Computed values

crystal & symmetry & system & method & computed band gap [eV] \\
\hline
MgZnPbVO6 & R3 & - & HLE17 & 0.0 \\
Ti$_{2}$Pb$_{3}$O$_{5}$F$_{4}$ & I4/mmm & - & HSE & 3.0 \\
Au$_{2}$UB$_{2}$C & I4/mmm & - & DFT-LDA & 0.0 \\
Pt4Ni3PdAu4Al4 & I4mm & - & HSE & 0.0 \\
Y$_{2}$CN$_{2}$O$_{2}$ & P6$_{3}$/mmc & - & r²SCAN & 4.4 \\
spinel Ni$_{2}$GeO$_{4}$ & - & ε_[110] = -1.5%, uniaxial & HSE & 3.9 \\
SnTiBa$_{2}$O$_{6}$ & P4/mmm & [001]–[110] shear strain: +5.4% & GLLB-SC & 4.6 \\
Mo$_{3}$NbSe$_{7}$Te & P3m1 & under biaxial strain of +1% in the (0001) plane & HSE06+D3(BJ) & 0.0 \\